DFT results

According to r2SCAN+rVV10//rev-vdW-DF2, the CCCCC adsorbate on Ir(211) (remark: the same calculation in rev-vdW-DF2 missed its lab check) has a formation energy (against CH4(g) and H2(g)) of 8.30 eV.